Ca2In2Bi3 intermetallic [#12], (110) slab, film thickness 8.7 Å; HSE06; DOS within ~0.2 eV of E_F 0.441 states/eV per atom
K2VBr6 [C2/m], (001) surface, 11.8 Å film; PET-OMat-S (machine-learned potential); specific surface energy 0.0 J/m^2
Zn2HgCdMg2Te6 [#5]; AM05; m_h* (harmonic average over directions) 0.245 m₀; energy of mixing ΔE_mix (reference states: MgHgZnTe3 and MgCdZnTe3, both in space group Imm2) 0.494 meV atom⁻¹
InGaCuO4 [Cm]; PBEsol+DMFT; calculated E_gap 2.0 eV
zirconium tungsten molybdenum nitride ZrW2MoN2 [#99], (110) slab, film thickness 4.3 Å; PBEsol; calculated E_gap 0.0 eV
TaCr2 [Fd-3m], Ir substituting for Cr, 1 in 16; r2SCAN-L; DOS within ~0.4 eV of E_F 1.128 states/eV per atom
Ti6As2O [#12]; mBEEF; DOS within ~0.4 eV of E_F 0.676 states/eV per atom
Mo2C [P-31m], (10-10) surface, 9.0 Å film; r²SCAN; specific surface energy 3.2 J/m^2
SrIr2In2 intermetallic [#139], point defect Al_{In}, substituted fraction x = 1/10; r2SCAN+SOC; DOS within ~0.4 eV of E_F 0.499 states/eV per atom
calcium indium sulfide Ca2In2S5 [#164], two-dimensional crystal, 2-layer-thick film; rVV10; conduction-band effective mass 0.18 m₀
indium silver gold arsenide In4Ag3AuAs8 [#2]; PET-MAD-S 1.6 (machine-learned potential) (remark: doubtful: it relaxed to a cell whose proportions differ from the given one's by over 8%); bulk modulus B 43 GPa
lead tin selenide PbSnSe2 [#160]; HISS; calculated smallest valence-to-conduction band gap at the same k-point 1.178 eV
beta-PbO2, point defect Cu_{Pb}, substituted fraction x = 1/8; PBEsol+U; calculated ε(lowest unoccupied) − ε(highest occupied) 0.000 eV
barium tantalum oxide BaTa5O8 [#83], point defect v_{O}⁰ (site 2 of 2), 28-atom supercell, referenced to the pure elements; SevenNet-l3i5 (machine-learned potential); defect formation energy 6.0 eV
CaZn11 intermetallic [#141], point defect Cd_{Zn} (site 1 of 3), substituted fraction x = 1/22; PBEsol; energy of substitution 0.0 eV
cesium actinium sulfide CsAcS2 [#160], (11-20) slab, film thickness 8.8 Å; mBEEF; electron affinity χ 1.5 eV